formula  space group  system  functional  remark  result
FeN₂ (iron nitride)  Pnnm, #58  (010)-oriented surface, 4.6 Å film  r²SCAN  -  avg. NN distance rNN 1.422 Å; vertical distance between the film's topmost and bottommost nuclei 3.705 Å; smallest interatomic separation 1.221 Å
Ca₂Cu₂Si (calcium copper silicide)  C2/c, #15  -  GGA-PBEsol  -  min. optical phonon freq. at Γ (imag. as negative) 101.0 1/cm
intermetallic BaGa(100)  I4/mmm, #139  14.6 Å film  r²SCAN  -  avg. NN distance rNN 2.995 Å; vertical distance between the film's topmost and bottommost nuclei 13.38 Å; smallest interatomic separation 2.422 Å
ordered HfAs₀.₅P₀.₅  P6₃/mmc, #194  neutral antisite arsenic on the phosphorus sublattice (As_P), 32-atom cell  GGA-PBEsol  -  near-Fermi-level density of states (DOS, window half-width ≈ 0.4 eV) 0.241 states/eV per atom
Sc₄SiPS₂  I4̄m2, #119  -  HSE06  -  near-Fermi-level density of states (DOS, window half-width ≈ 0.2 eV) 0.195 states/eV per atom
Ti₃TaWC₅ (titanium tantalum tungsten carbide)  R3m, #160  neutral titanium vacancy (V_Ti) (site 2 of 3), 40-atom cell  r2SCAN+rVV10+SOC  -  near-Fermi-level density of states (DOS, window half-width ≈ 0.4 eV) 0.269 states/eV per atom
intermetallic Ca₂RhPt₃  R3̄m, #166  platinum-site iridium (Ir_Pt), 1 in 12  r²SCAN  -  near-Fermi-level density of states (DOS, window half-width ≈ 0.4 eV) 0.446 states/eV per atom
TiTaSi (titanium tantalum silicide)  I4/mmm, #139  -  PBEsol+DMFT  -  maximum dynamically screened moment of a d shell in the paramagnetic state 0.103 Bohr magnetons; max. instantaneous d moment 1.623 Bohr magnetons; quasiparticle mass enhancement 1/Z 1.097
HfZrVS6  P312  sheet, 1 layer  HSE06+D3(BJ)  -  ionization potential (IP) 6.8 eV
intermetallic La₂Ir₄CuGa₃  P4̄m2, #115  neutral iridium vacancy (V_Ir) (site 1 of 3), 30-atom cell, from the pure elements  r²SCAN  -  energy of formation 1.5 eV
Hf₄Bi₃Sb₅ (hafnium bismuth antimonide)  Fmm2, #42  -  r²SCAN  -  formation enthalpy -0.3 eV/atom
YScCu2O2Se2  P4mm  Ca substituting for Y, 1 in 4  HSE06  -  calculated largest energy gap near the Fermi level 2.076 eV; calculated electronic gap between occupied and empty levels 0.000 eV
intermetallic Mg₂Cu₃Zn  P6₃/mmc, #194  zinc-site gold (Au_Zn), 1 in 6  GGA-PBEsol  -  near-Fermi-level density of states (DOS, window half-width ≈ 0.4 eV) 0.354 states/eV per atom
intermetallic Mg₆RhAg  I4/mmm, #139  neutral antisite rhodium on the magnesium sublattice (Rh_Mg) (13-fold site), 72-atom cell, from the pure elements  r²SCAN  doubtful  energy of formation 0.1 eV
Ni4ZnO5  Immm  (001) surface, 14.6 Å film  HSE06  not the ground state  maximum site-projected spin moment 1.755 Bohr magnetons
VWTaC₃ (vanadium tungsten tantalum carbide)  P3m1, #156  vanadium-site tin (Sn_V), 1 in 4  r2SCAN-L  doubtful: it includes the strain energy of another functional's geometry  energy of substitution 5.2 eV